First-principles data

With HSE, we obtain for a Ge dangling bond (backed by three Ge) near the interface of SiO2 on Ge(001) (1.1 Å into the Ge from interface 2, total charge +1, reaction: Ge-H + H in a bond of the channel → bare Ge + H2) (remark: one path at one site in one model; not checked against measurements) an E_IS − [E(DB⁰) + E(H₂, gas) + E(h⁺ at Ge VBM)] of 0.31 eV and an E_TS − [E(DB⁰) + E(H₂, gas) + E(h⁺ at Ge VBM)] of 1.25 eV.